Compound & Case & Method & Remark & Result \\
\hline
1T-HfSe2 monolayer, free-standing, with adjacent upper-face and lower-face Se vacancies at minimum separation and one Mo atom & adatom at its adsorption site, supercell with 46 sheet atoms & r2SCAN+rVV10 & - & HOMO energy relative to the vacuum level on the atom's side -4.90 eV; E_LUMO − E_vac (atom side) -4.61 eV \\
one Y atom on free-standing monolayer h-BN with a four-atom hole (one N and its three neighbours) whose 6 rim atoms each carry one H & where it lands, in a periodic sheet of 74 atoms & r2SCAN+rVV10 & - & HOMO energy relative to the vacuum level on the atom's side -3.19 eV; E_LUMO − E_vac (atom side) -1.91 eV \\
free-standing defect-free H-phase WSe2 monolayer with one Co adatom, at 6% biaxial tensile strain & adatom at its adsorption site, supercell with 81 sheet atoms & HSE06+rVV10 on r2SCAN+rVV10 geometries & the spin state depends on the k-mesh & HOMO energy relative to the vacuum level on the atom's side -4.57 eV; E_LUMO − E_vac (atom side) -4.27 eV \\
one Li atom on free-standing monolayer 1H-MoSe2 with two Se vacancies, one in each face and as close as they can be & where it lands, in a periodic sheet of 79 atoms & r2SCAN+rVV10 & - & HOMO energy relative to the vacuum level on the atom's side -4.70 eV; E_LUMO − E_vac (atom side) -4.10 eV \\
free-standing defect-free H-phase WSe2 monolayer with one Au adatom, at 2% biaxial tensile strain & adatom at its adsorption site, supercell with 81 sheet atoms & HSE06+rVV10 on r2SCAN+rVV10 geometries & - & HOMO energy relative to the vacuum level on the atom's side -5.08 eV; E_LUMO − E_vac (atom side) -4.23 eV \\
free-standing pristine monolayer 1T-PtSe2 & - & r2SCAN+rVV10 & - & highest occupied molecular orbital (HOMO) energy with respect to vacuum -5.87 eV; ε_LUMO relative to E_vac -4.30 eV \\
single Cd atom on free-standing ML h-BN with an B-rich 5-7 tilt grain boundary (B-B bonds, misorientation 21.8°) & adsorbed from above, 96-atom sheet supercell & HSE06+rVV10 on r2SCAN+rVV10 geometries & the cell has a second, opposite boundary & HOMO energy relative to the vacuum level on the atom's side -5.62 eV; E_LUMO − E_vac (atom side) -2.08 eV \\
one Ir atom on free-standing monolayer 1H-MoTe2 with one Mo vacancy & where it lands, in a periodic sheet of 62 atoms & HSE06+rVV10 on r2SCAN+rVV10 geometries & - & HOMO energy relative to the vacuum level on the atom's side -5.04 eV; E_LUMO − E_vac (atom side) -4.29 eV \\
1H-WSe2 monolayer, free-standing, with one top-side Se point vacancy and one Ga atom & adsorbed from above, 80-atom sheet supercell & r2SCAN+rVV10 & - & HOMO energy relative to the vacuum level on the atom's side -5.21 eV; E_LUMO − E_vac (atom side) -4.40 eV \\
isolated Mg atom on suspended single-layer h-BN containing a hexavacancy whose 6 edge atoms are each passivated by one H & adatom at its adsorption site, supercell with 72 sheet atoms & HSE06+rVV10 on r2SCAN+rVV10 geometries & - & HOMO energy relative to the vacuum level on the atom's side -5.02 eV; E_LUMO − E_vac (atom side) -1.40 eV \\
one V adatom on free-standing monolayer 1H-MoS2 with a 21.8° pentagon-heptagon tilt boundary containing S-S bonds & adatom at its adsorption site, supercell with 120 sheet atoms & r2SCAN+rVV10 & the cell has a second, opposite boundary & HOMO energy relative to the vacuum level on the atom's side -5.42 eV; E_LUMO − E_vac (atom side) -5.36 eV \\
one Ga atom on free-standing pristine monolayer 1T-PtS2 & where it lands, in a periodic sheet of 48 atoms & HSE06+rVV10 on r2SCAN+rVV10 geometries & the spin state depends on the k-mesh & HOMO energy relative to the vacuum level on the atom's side -4.78 eV; E_LUMO − E_vac (atom side) -4.21 eV \\
single Co atom on free-standing monolayer 1H-WS2 with a single W vacancy & adatom at its adsorption site, supercell with 80 sheet atoms & HSE06+rVV10 on r2SCAN+rVV10 geometries & - & HOMO energy relative to the vacuum level on the atom's side -5.78 eV; E_LUMO − E_vac (atom side) -4.94 eV \\
single Ir atom on freestanding 1H-WSe2 monolayer with two adjacent Se column vacancies (four Se atoms missing) & adatom at its adsorption site, supercell with 77 sheet atoms & HSE06+rVV10 on r2SCAN+rVV10 geometries & - & HOMO energy relative to the vacuum level on the atom's side -5.35 eV; E_LUMO − E_vac (atom side) -4.33 eV \\
lone magnesium atom on a free-standing one-layer 1T-HfS2 membrane with one missing S atom in the top face & adsorbed from above, 47-atom sheet supercell & HSE06+rVV10 on r2SCAN+rVV10 geometries & the spin state depends on the k-mesh & HOMO energy relative to the vacuum level on the atom's side -4.72 eV; E_LUMO − E_vac (atom side) -4.45 eV \\
isolated scandium atom on a free-standing hexagonal BN monolayer with a single boron vacancy & adatom at its adsorption site, supercell with 71 sheet atoms & r2SCAN+rVV10 & - & HOMO energy relative to the vacuum level on the atom's side -5.19 eV; E_LUMO − E_vac (atom side) -1.66 eV \\
single Ti atom on a freestanding h-BN sheet, one layer thick, with a divacancy & adatom at its adsorption site, supercell with 70 sheet atoms & r2SCAN+rVV10 & - & HOMO energy relative to the vacuum level on the atom's side -3.78 eV; E_LUMO − E_vac (atom side) -2.61 eV \\
single Pd atom on freestanding 1H-WSe2 monolayer with two adjacent Se column vacancies (four Se atoms missing) & adatom at its adsorption site, supercell with 77 sheet atoms & HSE06+rVV10 on r2SCAN+rVV10 geometries & - & HOMO energy relative to the vacuum level on the atom's side -5.49 eV; E_LUMO − E_vac (atom side) -4.27 eV \\
one Pt atom on free-standing monolayer 1H-MoS2 with one S vacancy in the top face, under 6% biaxial tensile strain & adsorbed from above, 80-atom sheet supercell & HSE06+rVV10 on r2SCAN+rVV10 geometries & - & HOMO energy relative to the vacuum level on the atom's side -5.99 eV; E_LUMO − E_vac (atom side) -5.16 eV \\
one Bi atom on free-standing pristine monolayer 1H-MoSe2 & where it lands, in a periodic sheet of 81 atoms & HSE06+rVV10 on r2SCAN+rVV10 geometries & - & HOMO energy relative to the vacuum level on the atom's side -5.34 eV; E_LUMO − E_vac (atom side) -3.82 eV \\
one Ti atom on free-standing monolayer 1H-WS2 with one W vacancy & where it lands, in a periodic sheet of 80 atoms & r2SCAN+rVV10 & the spin state depends on the k-mesh & HOMO energy relative to the vacuum level on the atom's side -5.82 eV; E_LUMO − E_vac (atom side) -5.61 eV \\
free-standing monolayer 1H-MoS2 with one S vacancy in the upper face, at 4% biaxial tension & laterally periodic 80-atom layer & r2SCAN+rVV10 & - & highest filled level relative to the vacuum (upper face) -5.86 eV; lowest empty level relative to the vacuum (upper face) -5.12 eV \\
one Ru atom on free-standing monolayer h-BN with a 21.8° tilt boundary of pentagons and heptagons, with N-N bonds & where it lands from above, in a periodic sheet of 96 atoms & HSE06+rVV10 on r2SCAN+rVV10 geometries & the cell has a second, opposite boundary & HOMO energy relative to the vacuum level on the atom's side -4.77 eV; E_LUMO − E_vac (atom side) -2.56 eV \\
one K atom on free-standing monolayer 1H-MoS2 with one Mo vacancy & where it lands, in a periodic sheet of 80 atoms & HSE06+rVV10 on r2SCAN+rVV10 geometries & - & HOMO energy relative to the vacuum level on the atom's side -5.00 eV; E_LUMO − E_vac (atom side) -4.31 eV \\